First-principles data

YSbO$_4$ (P2/c) | r2SCAN | atomic volume: 13 Å³/atom
FeZnGaGe (P2$_1$/c) | r2SCAN | calculated direct band gap: 0.63 eV
ordered Sn$_{0.25}$Si$_{0.75}$ (Cm) | r2SCAN | net magnetic moment μ: 0.0 μ_B/atom
CaBiO(PO4) (P-1), reaction: cathode_Li | the RPA on a reaction (on r²SCAN's orbitals) | average discharge voltage to a 1.5 V cutoff vs. Li metal (RPA): 2.43 V
NiTeO3 (Pnma) | r²SCAN+U | maximal altermagnetic spin-splitting energy: 0.12 eV | average altermagnetic spin splitting: 0.029 eV | energy gain of the most stable altermagnetic configuration over the lowest non-altermagnetic one: 3.0 meV per magnetic atom
Cd$_3$MnFe$_7$GaS$_{16}$ (C2) | r2SCAN | rigidity modulus: 18 GPa | elastic modulus (E): 46 GPa
SrInRhO$_4$ (Pnma) | r2SCAN | formation enthalpy: -1.9 eV per atom
CaRuO$_5$ (P1) | r2SCAN | atomic volume: 15 Å³/atom
Mn$_2$O$_3$(OH) (Pm) | r²SCAN+U | energy gain ΔE of the spin-spiral (SS) state vs. the lowest collinear state: 0.0 meV per magnetic atom | spin rotation per unit length along the spiral propagation direction: 0 ° per nm | canting angle from collinear alignment of the spin spiral's closest spins that rotate relative to each other: 0.00 degrees | proportion of the spin-twist energy penalty cancelled by competing interactions: 115 %
NiSiN$_2$ (P4$_2$/mmc) | r2SCAN | atomic volume: 9 Å³/atom
Mg$_6$FeRu$_3$ (R32) | r2SCAN | net magnetic moment μ: 0.0 μ_B/atom
Hg3AsS4Cl (P63mc) | r²SCAN+rVV10 | formation enthalpy: -0.3 eV per atom
AuWSe$_3$ (C2/m) | r²SCAN+rVV10 | ρ$_{calc}$: 9.22 g/cm^3 | ΔE vs. competing phases: 30 meV atom⁻¹ | E$_{coh}$ per atom: 4.44 eV per atom | density of states at the Fermi level: 0.02 per eV per atom
MgZn$_2$Be$_2$Te$_5$ (P2$_1$) | r²SCAN+rVV10 | formation enthalpy: -0.6 eV per atom
LaTh$_2$As$_3$Te (P2$_1$2$_1$2$_1$) | r²SCAN+rVV10 | formation enthalpy: -1.6 eV per atom
Ba$_2$La$_2$MgIr$_2$O$_{12}$ (R$\bar{3}$) | HSE06 | calculated band gap E$_g$: 2.1 eV